DFT results

Formula	Space group	Case	Functional	Remark	Result
pristine Cu(111)	-	reaction C5H7O2* + NH3 → Hacac + NH2* at a full inhibitor layer of acetylacetone (enol) (bound by Hacac → C5H7O2* + ½ H2; 2.7 per nm²), supercell area of 1.48 nm²	r2SCAN+rVV10	other bonds change too	Bader partial charge on the reacting N atom in the transition-state structure -1.22 e; Bader partial charge on the reacting H atom in the transition-state structure 0.62 e
InP	-	substitutional hafnium on the indium site, N_defect = 1e20 cm^-3, charge state +1, free-carrier scattering omitted	r2SCAN + T-matrix and Boltzmann transport	this method missed its lab check on dopants that give free carriers; the defect's scattering is probably a little low	phononic thermal conductivity k_ph at 200 K 43.4 W/mK; phononic thermal conductivity k_ph at 400 K 24.4 W/mK; phononic thermal conductivity k_ph at 600 K 16.5 W/mK
Nb(110) bearing 0.8 terrace F per nm²	-	etch step *NbF2 + *F → NbF3(g) (the Nb is an adatom, and takes F from the terrace), cell area 1.23 nm²	transition-state theory on rev-vdW-DF2//r2SCAN+rVV10	not checked against measurements; the products lie above the transition state	lg(k/s⁻¹) for passage over the barrier at 25 °C 2.2; lg(k/s⁻¹) for passage over the barrier at 250 °C 6.9; lg(k/s⁻¹) for passage over the barrier at 600 °C 9.4
alpha-quartz SiO2	No. 154	iridium at an interstitial site, charge +1, spin 1, about C2 symmetry, nucleus: O with 2 Si at 1.63 Å, 2.67 Å from the atom with the most spin, mean of 2 alike	DFT-HSE06	-	¹⁷O principal hyperfine coupling constant (smallest in magnitude) -14.6 MHz; ¹⁷O principal hyperfine coupling constant (middle by magnitude) -14.8 MHz; largest-magnitude principal value of the ¹⁷O hyperfine tensor -28.1 MHz; core-polarisation term of the isotropic ¹⁷O HFCC 3.19 MHz
bare Mo(110) versus amorphous Si3N4 with 4.3 NH2 and 4.3 NH per nm²	-	initial uptake of MoO2Cl2 after the inhibitor methanesulfonic acid (100 Pa; a full layer wherever it stays), precursor at 10 Pa	transition-state theory on r2SCAN+rVV10 (no better than guessing on published processes)	this method missed its lab check on sticking probabilities; first steps on ideal surfaces, not a film's selectivity; one patch of a glass that a learned potential made; the limits are for a further step that takes 1 s or no time; the slab has a lower form; this approach missed its lab check on selectivity; uptake on Mo(110) is rough; uptake on Si3N4 may be too high	lower limit of log_10[R_uptake(Mo(110))/R_uptake(Si3N4)] at 250 °C 3.8; lower limit of log_10[R_uptake(Mo(110))/R_uptake(Si3N4)] at 400 °C 0.3; lower limit of log_10[R_uptake(Mo(110))/R_uptake(Si3N4)] at 550 °C -2.2; upper bound on log10 of the uptake-rate ratio, Mo(110) to Si3N4, at 250 °C 4.9; upper bound on log10 of the uptake-rate ratio, Mo(110) to Si3N4, at 400 °C 3.9; upper bound on log10 of the uptake-rate ratio, Mo(110) to Si3N4, at 550 °C 3.3
amorphous mixed oxide of indium, gallium and zinc in the atomic proportions 1:3:6	-	O atom (neighbours Ga at 1.82 Å (which has 4 O), Zn at 1.90 Å (4 O), Ga at 2.06 Å (5 O)), pristine structure from quench run 3, 1 eV line broadening, absolute energy scale set by the measured peak of ZnO	r2SCAN with half a core hole	such values missed their lab check; a learned potential made the glass	O K-edge absorption threshold (taken at a cross-section of 0.25 Mb) 531.93 eV; absorption-weighted mean photon energy ⟨E⟩ at the O K edge from 528 to 548 eV 539.14 eV; location of the 1st of 3 maxima in the O K-edge absorption cross-section 534.5 eV; E_peak (O K-edge XAS, 2nd of 3 peaks) 537.3 eV; O K-edge absorption peak energy (3rd of 3 peaks) 541.5 eV
bare Mo(110)	-	band of the twist of CH2 bonded to C and S (mixed with the rock of CH3 bonded to C; one mode per cell) at the reacting site after the step EtSH → SEt* + H* (EtSH dissociates at a bond to H), 1.1 nm² cell	r2SCAN+rVV10	the product may have lower forms	relative contribution of the named vibration to the band 51 %
hexafluorobutadiene adsorbed on fluorinated monoclinic HfO2(-111), with 18.3 F per nm²	-	coverage 0.76 per nm², intact	r2SCAN+rVV10	the surface is metastable, as it has a lower form	adsorbate net charge from Bader analysis 0.02 e; adsorption-induced vacuum level shift -0.33 eV
ordered Hf0.5Zr0.5O2	No. 4	substitutional tantalum on the zirconium site, ordered phase of the alloy	DD-RSH-CAM	spin-orbit coupling matters here, and is left out; less sure for a partly filled d or f shell; this method missed its lab check	charge-state transition level (0/+) referenced to the VBM 5.27 eV; donor ionization energy (0/+) 1.47 eV; acceptor ionization energy (−/0) 5.72 eV; charge-state transition level (−/0) under the CBM 1.02 eV
amorphous In-Ga oxide (In:Ga = 1:1)	-	O atom (neighbours Ga at 1.84 Å (which has 4 O), Ga at 1.89 Å (4 O), In at 2.23 Å (5 O); 2.31 Å from the defect) at interstitial H (charge -1; as H on metal; nearest metals Ga at 1.6 Å, In at 1.8 Å, Ga at 3.3 Å, In at 3.3 Å and In at 3.5 Å)	HSE06 on r2SCAN geometries	such values missed their lab check; a learned potential made the glass; usually not the lowest form at this charge; includes a lasting rearrangement of the glass	C_Q (e²qQ/h) of ¹⁷O 5.44 MHz; η_Q 0.30
beta-Si3N4	No. 176	missing silicon atom neighboring substitutional carbon on the silicon site, charge 0, spin 1, about C1 symmetry, nucleus: N with 2 Si at 1.63 to 1.64 Å, 2.97 Å from the atom with the most spin	r2SCAN on HSE06 geometries	the ground state is unsure	¹⁴N nuclear quadrupole coupling constant -1.02 MHz; Voronoi spin population of the atom 0.117 electrons
transition state of the gas-phase reaction Si(CH3)3(N(CH3)2) + Si(CH3)(OSiH3)3 → Si(CH3)4 + Si(OSiH3)3(N(CH3)2)	-	singlet path; second reactant: a molecular model of a methyl; surface modeled: a low-k organosilicate	ωB97X-D3(BJ)	-	r(Si–N) for the bond being broken 1.95 Å; Mayer bond order for the Si-N bond being cleaved 0.62; r(Si–C) for the bond being broken 2.47 Å; Mayer bond order for the Si-C bond being cleaved 0.33; distance between the Si and C atoms of the bond being made 2.18 Å; Mayer bond order between the bond-forming Si and C atoms 0.68
tailed-C7 adsorbed on Ir(111)	-	tailed-C7: a ring of six bare carbon atoms with a seventh on it	optB88-vdW//rev-vdW-DF2	the same calculation in rev-vdW-DF2 missed its lab check	formation energy with CH4(g) and H2(g) as reference states 13.51 eV
gaseous Zr(NEt2)2	-	name: bis(diethylamido)zirconium	B2GP-PLYP-D3(BJ)//ωB97X-D3(BJ)	not checked against measurements; a ground state's spin is unsure; not a one-electron transition, so may not be a spectrum's first strong band	ionisation energy (vertical) 5.39 eV
MgCl2(10-14)	-	reaction Mg* + Cl* + H2O(g) → Mg(OH)* + HCl(g) at a top Mg atom (originally bonded to 5 Cl), 1.56 nm² cell	ωB97M-V//r2SCAN+rVV10	not checked against measurements	reaction energy for uptake of the ligand 0.03 eV
TiO2 in non-crystalline form	-	reaction Ti-O + H2 → Ti-H + H-O of one molecule with one Ti-O bond, one site chosen for a low-lying TS, d(Ti–O) = 1.83 Å, ∠Ti–O–Ti = 146°, 6 O on the attacked Ti, 2 Ti on the leaving O	r2SCAN+rVV10	a learned potential made the glass	calculated zone-center band gap of the bare supercell before adding the molecule 3.00 eV; calculated zone-center band gap of the supercell with the intact molecule next to the reaction site 3.00 eV
gaseous SiI(OMe)3	-	name: iodotrimethoxysilane	r2SCAN-D4//ωB97X-D3(BJ)	not checked against measurements; the ion is at best metastable	adiabatic electron affinity EA_ad 0.11 eV; vertical photodetachment energy of the anion 2.09 eV
clean, 2×1-reconstructed (001) face of silicon	-	band of the bend of SiH bonded to three Si (2 modes per cell) at the reacting site after the step SiHCl3(g) → SiCl3* + H* (at the two atoms of one dimer (bare Si and bare Si)), simulation cell of 2.4 nm²	DFT-PBEsol	the product may have lower forms	intensity-weighted mean harmonic frequency 579 1/cm
β-Ga2O3	-	hydrogen at an interstitial site neighboring substitutional iron on the gallium site, charge +1, spin 5/2, on the Ga site with 6 O at a mean 2.00 Å, about Cs symmetry, nucleus: Ga with 4 O at 1.83 to 1.85 Å, 3.31 Å from the atom with the most spin, mean of 2 alike	DD-PBE0 on HSE06 geometries	the isotropic part lacks core polarization	Fermi contact term for ⁶⁹Ga 5.71 MHz; ⁶⁹Ga anisotropic hyperfine parameter b (A∥ = a + 2b) 0.84 MHz
rutile TiO2 with 2 La for Ti and 2 interstitial H in 8 formula units	-	lowest arrangement found, stress-free, space group P-1	r2SCAN+rVV10	not checked against measurements; the rutile cell is probably only metastable; the rutile cell is partly reconstructed	La-site ECoN 5.6; maximum deviation of lanthanum from its ideal crystallographic position 0.81 Å; maximum deviation of oxygen from its ideal crystallographic position 0.77 Å; average length of the bonds to hydrogen 0.974 Å; minimum first-shell bond length R_min of H 0.974 Å; H-site ECoN 1
Ni2Al3	No. 164	(01-12) face, axes: 4.0 × 4.0 × 4.9 Å	RPBE//rev-vdW-DF2	not checked against measurements	surface energy 1.7 J m-2
reduced-density amorphous InGaZnO4 (ρ = 4.75 g cm⁻³)	-	O atom (bonded to 2 In and 2 Zn; to 2 In, 1 Ga and 1 Zn without the defect; 2.18 Å from the defect) at an O vacancy holding one H (charge -1; as H on metal; the missing O was bonded to 1 In, 1 Ga and 2 Zn; nearest metals Zn at 1.7 Å, Ga at 2.0 Å, Zn at 2.3 Å, In at 2.5 Å and Zn at 3.2 Å)	DFT-r2SCAN	not checked against measurements; a learned potential made the glass; it may ionize in a larger cell; metals trap two of the electrons, and in HSE06 such forms are almost never as stable as charge +1; without the cell's charged background, about 0.2 eV higher per unit of positive charge; with the core hole its sign may differ	O 1s XPS binding energy shift (initial-state approximation) referenced to the mean of all O sites in the defect-free film -0.56 eV; O 1s BE shift (initial state only, same atom, defective minus pristine) -0.31 eV
the fcc Rh(111) / 7 atomic planes of hcp Ti(0001) / fcc Rh(111) junction	-	listed from the bottom up, matched at 16:13:16 surface cells, strained by up to 1%, each crystal's close-packed rows turned from the last one's by 14° then 14°, the two leads twinned	DFT-r2SCAN	an idealized interface	interplanar spacing across the interface between Ti and the upper Rh 2.10 Å; closest Ti–Rh contact distance between the Ti and the overlying Rh 2.28 Å
a-Al2O3 (7.2 OH/nm²)	-	reaction O-H* + WCl5 → O-WCl4* + HCl at a full inhibitor layer of (dimethylamino)trimethylsilane (bound by SiMe3(NMe2) + H* → SiC3H9* + C2H7N; 2.7 per nm²), less one molecule per cell,, surface cell area 1.11 nm², p = 10 Pa	transition-state theory on optB88-vdW//r2SCAN+rVV10	not checked against measurements; an unconfirmed saddle; one patch of a glass that a learned potential made; the slab has a lower form; with estimated vibrations	Arrhenius activation energy of the reaction from the adsorbed state at 400 °C 0.16 eV; log10 of the surface reaction rate constant relative to the adsorbed state, k in s⁻¹, T = 400 °C 12.7; log10(k_−1/s⁻¹) for the reverse step at 400 °C 9.2; log10 of the probability of reaction per gas-surface collision at 400 °C 0.0
YRh5	No. 191	r2SCAN-optimized geometry	PBEsol + Boltzmann transport with a constant mean free path	the same calculation in r2SCAN missed its lab check	apparent carrier concentration from the magnitude of the mean Hall coefficient at 295 K 8.62 ×10²² cm⁻³; Hall mobility at 295 K divided by the mean free path in nm 1.01 cm²/Vs
Ge–Si bond cleavage in Ge(SiH3)2(OH)-SiH3 (a cluster model of SiGe) by HF2⁻ in aqueous solution	-	extra explicit H2O: 3, etchant: 1 mol/L, pathway: direct, no adduct	ωB97M-V/C-PCM//B3LYP-D4	this method missed its lab check; a structure keeps a stray imaginary mode	free-energy barrier from the separated reactants at 25 °C for forming Ge–F and breaking Ge–Si with 2 H transfers 158.7 kJ mol⁻¹
perovskite-phase BaTiO3 with 1 barium substituted for titanium and 1 oxygen vacancy for every 8 formula units	-	lowest in energy of the arrangements tried, cell shape and volume relaxed	DFT-PBEsol	not checked against measurements	energy relative to 0.875 perovskite BaTiO3 + 0.25 rock-salt BaO 225.8 meV per formula unit
zinc-blende AlP	No. 216	substitutional arsenic on the aluminum site	DFT-HSE06	-	charge-state transition level (+/2+) referenced to the VBM 0.96 eV; charge-state transition level (+/2+) under the CBM 1.33 eV; charge-state transition level (0/+) referenced to the VBM 1.43 eV; donor ionization energy (0/+) 0.86 eV
zinc-blende BP	No. 216	copper at an interstitial site, N_defect = 1e20 cm^-3, charge state +1, free-carrier scattering omitted	r2SCAN + T-matrix and Boltzmann transport	this method missed its lab check on dopants that give free carriers	phonon thermal conductivity at 300 K with mean free paths limited to 20 nm by boundary scattering 29.4 W/mK; phonon thermal conductivity at 300 K with mean free paths limited to 100 nm by boundary scattering 71.1 W/mK; phonon thermal conductivity at 300 K with mean free paths limited to 1000 nm by boundary scattering 121 W/mK
CH3C(CH)N* dissociation to CH2C(CH)N* + H* over the hexagonal MoSi2(10-11) surface with Si termination	-	-	rev-vdW-DF2	not checked against measurements	reaction energy relative to isolated adsorbed species, without coadsorbate interactions 0.16 eV
pristine W(110)	-	bis(cyclopentadienyl)dimethylhafnium adsorbed on a full inhibitor layer of acetylacetone (enol) (bound by Hacac → C5H7O2* + ½ H2; 2.7 per nm²), supercell area of 1.48 nm²	transition-state theory on r2SCAN+rVV10	not checked against measurements; with estimated vibrations	activation energy of non-dissociative desorption at 250 °C (Arrhenius) 0.57 eV; log10(ν_des / s⁻¹) for desorption of the intact molecule at 250 °C 17.8; log10 of the molecular desorption rate constant in s⁻¹ at 150 °C 11.0; log10 of the molecular desorption rate constant in s⁻¹ at 250 °C 12.3
zinc-blende InAs	F-43m	Al on In's site, neutral, 1e20 defects/cm³, 300 K, relaxation-time approximation	HSE06 (partly with r2SCAN force constants) + T-matrix and Boltzmann transport	the same calculation in r2SCAN missed its lab check	frequency at which the cumulative κ_L reaches 50% of its total 1.0 THz; phonon mean free path at 50% cumulative thermal conductivity 440 nm